DFT results

According to DFT-r2SCAN, Ba7Nb3O15 (space group P1) has an electron effective mass along the a axis of 3.5 mₑ. According to DFT-r2SCAN, K2SeCl2F4 (space group I4/mmm) has an in-plane electron effective mass m*ab of 11 mₑ and an electron effective mass along c of 0.35 mₑ. At the DFT-r2SCAN level, LiAg2PuO4 (space group P2/m) shows an electron effective mass along the a axis of 3.0 mₑ and an electron effective mass along b of 29 mₑ. At the r2SCAN+rVV10 level, C11H16Cl2N2OPdS (space group P-1) shows an electron effective mass along a direction 19° from [10−1] of 8.9 mₑ and an electron effective mass along a direction 20° from [101] of 22 mₑ.